First-principles data

Compound; Case; Method; Remark; ¹⁷O quadrupole coupling constant (C_Q) [MHz]
a-InGaZnO4 obtained at a quenching rate of 270 K ps⁻¹; "O atom (bonded to 4 Zn; 3.70 Å from the defect) at an O vacancy holding two H (charge +2; as one H on metal and a hydroxyl; the missing O was bonded to 1 In, 1 Ga and 2 Zn; nearest metals Ga at 1.8 Å, Zn at 2.1 Å, In at 2.3 Å, Zn at 2.5 Å and Zn at 3.3 Å)"; LAK on r²SCAN geometries; "such values missed their lab check; a learned potential made the glass"; 2.17